Simulation summary

| Formula | Space group | Case | Theory | Remark | Result |
|---|---|---|---|---|---|
| monoclinic dialuminum trisulfide (Al2S3) | C2/m, No. 12 | -3% biaxial strain in the (001) plane | rVV10 | - | E_strain 16.39 meV atom⁻¹; mean in-plane stress (negative in compression) -4.036 GPa |
| delafossite PtCoO2 | - | -1.2% biaxial strain in the (0001) plane | SCAN | - | E_strain 4.694 meV atom⁻¹; mean in-plane stress (negative in compression) -6.110 GPa |
| monoclinic wolframite-type cupric tungstate | - | +1% biaxial strain in the (010) plane | PET-OMat-S (machine-learned potential) | not the ground state | E_strain 1.256 meV atom⁻¹; mean in-plane stress (negative in compression) 1.766 GPa |
| cubic Au3NbTe4 | P-43m, No. 215 | -2% biaxial strain in the (110) plane | GGA-PBEsol | - | E_strain 4.533 meV atom⁻¹; mean in-plane stress (negative in compression) -1.250 GPa |
| tetragonal cadmium monoxide (CdO) | I4/m, No. 87 | +1.2% uniaxial strain along [100] | GGA-PBEsol | - | E_strain 0.393 meV atom⁻¹; uniaxial stress σ (positive in tension) 0.572 GPa |
| BeCdZn2S4 | R3m | +3% biaxial strain in the (0001) plane | MACE-MPA-0 (machine-learned potential) | - | E_strain 13.85 meV atom⁻¹; mean in-plane stress (negative in compression) 3.522 GPa |
| tetragonal ordered CdS0.6Te0.4 | I-4m2, No. 119 | -2.25% uniaxial strain along [001] | GGA-PBEsol | - | E_strain 0.986 meV atom⁻¹; uniaxial stress σ (positive in tension) -0.484 GPa |
| triclinic BaCu2GeS3Se | P1, No. 1 | -1% biaxial strain in the (100) plane | r2SCAN+D3(BJ) | - | E_strain 1.321 meV atom⁻¹; mean in-plane stress (negative in compression) -0.935 GPa |
| monoclinic ordered Sn0.375Si0.125Ge0.5 | Cm, No. 8 | +1.5% uniaxial strain along [001] | PET-OMat-S (machine-learned potential) | - | E_strain 1.268 meV atom⁻¹; uniaxial stress σ (positive in tension) 0.991 GPa |
| monoclinic LiCdInSe3 | Cm, No. 8 | +2.4% biaxial strain in the (001) plane | r²SCAN | - | E_strain 5.061 meV atom⁻¹; mean in-plane stress (negative in compression) 1.227 GPa |
| CuAgHgSnSe2Te2 | C2 | +0.8% biaxial strain in the (010) plane | PET-OMat-S (machine-learned potential) | - | E_strain 0.509 meV atom⁻¹; mean in-plane stress (negative in compression) 0.326 GPa |
| Sr6S5Se | C2/m | +2.25% biaxial strain in the (001) plane, other dimensions held | r²SCAN | doubtful: two programs disagree under PBEsol | E_strain 10.13 meV atom⁻¹ |
| zinc-blende Si0.5Ge0.5 | - | +0.75% uniaxial strain along [110] | r²SCAN | - | E_strain 0.587 meV atom⁻¹; uniaxial stress σ (positive in tension) 1.174 GPa |
| trigonal Al6PAs2Sb3 | P3m1, No. 156 | +1.5% biaxial strain in the (0001) plane | PET-OMat-S (machine-learned potential) | - | E_strain 4.623 meV atom⁻¹; mean in-plane stress (negative in compression) 1.833 GPa |
| tetragonal CsNaPdH2 | I4mm, No. 107 | -0.75% biaxial strain in the (001) plane | GGA-PBEsol | - | E_strain 0.292 meV atom⁻¹; mean in-plane stress (negative in compression) -0.292 GPa |
| tetragonal Fr2ZnF5 | P4/mmm, No. 123 | +2% uniaxial strain along [110], other dimensions held | GGA-PBEsol | - | E_strain 0.741 meV atom⁻¹; uniaxial stress σ (positive in tension) 0.522 GPa |